First-principles data

Task: estimate the r2SCAN result for Ag2MoO4 (space group Fd-3m).
Answer: total magnetic moment per atom 0.0 μB per atom

Task: estimate the r²SCAN+rVV10 result for Y4CBi2 (space group I4/mmm) (remark: the magnetic order is undecided).
Answer: total magnetic moment per atom 0.1 μB per atom

Q: What does r2SCAN give for Ca2O8Pt3 (space group R-3m)?
A: The total magnetic moment per atom is 0.0 μB per atom.

Task: estimate the r²SCAN+U result for Ba2ZnUO6 (space group Fm-3m).
Answer: total magnetic moment per atom 0.0 μB per atom

Q: What does r2SCAN give for RhSSb (space group P213)?
A: The total magnetic moment per atom is 0.0 μB per atom.

Task: estimate the r²SCAN+rVV10 result for TlPm3Te2 (space group C2/c) (remark: 4f moments left out).
Answer: total magnetic moment per atom 0.0 μB per atom

Task: estimate the r2SCAN result for V5C2 (space group C2/m).
Answer: total magnetic moment per atom 0.0 μB per atom

Q: What does r2SCAN give for In6S7 (space group P21/m)?
A: The total magnetic moment per atom is 0.0 μB per atom.

Q: What does r2SCAN give for CaGdSb (space group I4/mmm)?
A: The total magnetic moment per atom is 2.7 μB per atom.

Q: What does HSE06 give for vacancy-ordered double perovskite Rb2PtCl6 (space group Fm-3m)?
A: The total magnetic moment per atom is 0.0 μB per atom.

Q: What does optB86b-vdW give for PtSbTe (space group P213)?
A: The total magnetic moment per atom is 0.0 μB per atom.

Task: estimate the HSE06+D3 result for BeHgS2 (space group I-42d).
Answer: total magnetic moment per atom 0.0 μB per atom

Task: estimate the r2SCAN result for AlN3Sr3 (space group P63/m).
Answer: total magnetic moment per atom 0.0 μB per atom

Q: What does r²SCANh give for TbTe3TlZn (space group Cmcm) (remark: 4f moments left out)?
A: The total magnetic moment per atom is 0.0 μB per atom.

Task: estimate the HSE06 result for BiMg2N (space group R-3m).
Answer: total magnetic moment per atom 0.0 μB per atom

Task: estimate the HSE06 result for Dy2Pt2O7 (space group Fd-3m) (remark: 4f moments left out).
Answer: total magnetic moment per atom 0.0 μB per atom

Task: estimate the r2SCAN result for ScAg2In (space group Fm-3m).
Answer: total magnetic moment per atom 0.0 μB per atom

Q: What does HSE06 give for BaO2Sn (space group P21/c)?
A: The total magnetic moment per atom is 0.0 μB per atom.

Task: estimate the r²SCAN+rVV10 result for Pd5Te (space group C2/m).
Answer: total magnetic moment per atom 0.0 μB per atom

Q: What does r2SCAN give for Pd6S (space group P21/c)?
A: The total magnetic moment per atom is 0.0 μB per atom.

Q: What does r²SCAN+U give for F8K2Ni3 (space group R-3m) (remark: the magnetic order is undecided)?
A: The total magnetic moment per atom is 0.5 μB per atom.

Task: estimate the r²SCANh result for Nb2O9Sr4 (space group P63/m).
Answer: total magnetic moment per atom 0.0 μB per atom

Q: What does r2SCAN give for La2MoO6 (space group I41/acd)?
A: The total magnetic moment per atom is 0.0 μB per atom.

Q: What does PBE0 give for Ca2HfO4 (space group Pbca)?
A: The total magnetic moment per atom is 0.0 μB per atom.